DFT results

[r2SCAN+rVV10] RbTlBr4 (Pnna): centroid of the occupied Br 4p PDOS (E_VBM = 0) = -0.98 eV
[DFT-r2SCAN] AgCrHfS4 (P2/m, monoclinic): centroid of the occupied S 3p PDOS (E_VBM = 0) = -3.06 eV